Simulation summary

r²SCAN+rVV10 run on Sr3Ge2As4 [P21/c, #14] finished: n(Ge 4s) per atom summed over filled states = 1.3, centroid of the occupied Ge 4s PDOS (E_VBM = 0) = -9.05 eV, n(Ge 4p) per atom summed over filled states = 2.5, n(As 4s) per atom summed over filled states = 1.7, centroid of the occupied As 4s PDOS (E_VBM = 0) = -10.00 eV, n(As 4p) per atom summed over filled states = 4.3